Computed values

| Formula | Space group | Theory | Remark | Result |
|---|---|---|---|---|
| TaRb₂SBr₅ | I4mm | r2SCAN+rVV10 | doubtful | directional harmonic mean hole mass ⟨1/mh*⟩⁻¹ 1.172 m₀ |
| Sn₂CdPbS₄ | C2/m | DFT-PBEsol | doubtful: the gap is so narrow that the bands may be inverted | directional harmonic mean hole mass ⟨1/mh*⟩⁻¹ 0.208 m₀ |
| Pt₂Na₃KH₄ | P-4m2 | DFT-r2SCAN | doubtful | directional harmonic mean hole mass ⟨1/mh*⟩⁻¹ 6.344 m₀ |
| Ba₆SeSTe₄ | C2/m | optB88-vdW | - | directional harmonic mean hole mass ⟨1/mh*⟩⁻¹ 0.443 m₀ |
| HgPb₃Se₂Te₂ | R-3m | DFT-PBEsol | doubtful: the gap is so narrow that the bands may be inverted | directional harmonic mean hole mass ⟨1/mh*⟩⁻¹ 1.240 m₀ |
| Ta₂AlLuO₈ | Imm2 | DFT-r2SCAN | doubtful: two programs disagree under PBEsol | directional harmonic mean hole mass ⟨1/mh*⟩⁻¹ 1.674 m₀ |
| In5GaP6 | P31m | AK13 | - | directional harmonic mean hole mass ⟨1/mh*⟩⁻¹ 0.333 m₀ |
| Cs2ThPbSeS3 | Pm | DFT-HSE06 | doubtful | directional harmonic mean hole mass ⟨1/mh*⟩⁻¹ 0.513 m₀ |
| CuMgP | F-43m | PBEsol+D3(BJ) | - | directional harmonic mean hole mass ⟨1/mh*⟩⁻¹ 0.239 m₀; arithmetic mean of the Voigt and Reuss shear moduli 47.12 GPa; Young's modulus (Voigt–Reuss–Hill average) 121.8 GPa; C11 155.7 GPa; C12 69.12 GPa |
| CdCs₂SeS | Ima2 | DFT-PBEsol | - | directional harmonic mean hole mass ⟨1/mh*⟩⁻¹ 1.563 m₀; arithmetic mean of the Voigt and Reuss shear moduli 6.64 GPa; Young's modulus (Voigt–Reuss–Hill average) 17.97 GPa; max. Γ phonon freq. (computed cell) 249.4 cm⁻¹; mixing enthalpy with respect to Ibam Cs₂CdS₂ and Ibam Cs₂CdSe₂ 3.042 meV/atom; isotropic Poisson ratio (VRH) 0.354 |
| Sr₃SSe₂ | Immm | DFT-PBEsol | - | directional harmonic mean hole mass ⟨1/mh*⟩⁻¹ 0.430 m₀; arithmetic mean of the Voigt and Reuss shear moduli 30.81 GPa; Young's modulus (Voigt–Reuss–Hill average) 76.05 GPa; isotropic Poisson ratio (VRH) 0.234; polycrystalline longitudinal sound velocity 4.516 km/s |
| Al₂Se₂S | Cm | r2SCAN+D4 | doubtful | directional harmonic mean hole mass ⟨1/mh*⟩⁻¹ 1.171 m₀ |
| AlYF₆ | Fm-3m | DFT-r2SCAN | doubtful | directional harmonic mean hole mass ⟨1/mh*⟩⁻¹ 3.826 m₀ |
| La2LuScO6 | P-6m2 | r2SCAN+D3(BJ)-ATM | - | directional harmonic mean hole mass ⟨1/mh*⟩⁻¹ 1.679 m₀ |
| MgGeN₂ | I-42d | DFT (LDA) | - | directional harmonic mean hole mass ⟨1/mh*⟩⁻¹ 0.565 m₀ |
| Ca₄PBr₅ | C2/m | DFT-r2SCAN | - | directional harmonic mean hole mass ⟨1/mh*⟩⁻¹ 0.905 m₀; arithmetic mean of the Voigt and Reuss shear moduli 14.58 GPa; Young's modulus (Voigt–Reuss–Hill average) 36.16 GPa; isotropic Poisson ratio (VRH) 0.240; polycrystalline longitudinal sound velocity 3.653 km/s |